- CH₇P₇Se₄ (Pc): rVV10 hole effective mass m_h* harmonically averaged over directions 1.477 m_0, isotropic shear modulus μ (Hill approximation) 4.33 GPa, Hill-averaged Young's modulus 11.75 GPa, VRH Poisson's ratio 0.356